| Compound | Space group | Case | Method | Result |
|---|---|---|---|---|
| TlTaS3 | Pnma | P on S's site | r2SCAN, against HSE06's band edges | donor level below the CBM 0.30 eV; dopant acceptor level above the valence band maximum 0.80 eV; deepest defect transition level, from the nearer of the VBM and CBM 0.37 eV |
| ZnBeS2 | P3m1 | phosphorus-for-sulfur substitution | r2SCAN, against HSE06's band edges | donor level below the CBM 4.14 eV; E_A − E_V 0.79 eV; deepest defect transition level, from the nearer of the VBM and CBM 0.79 eV |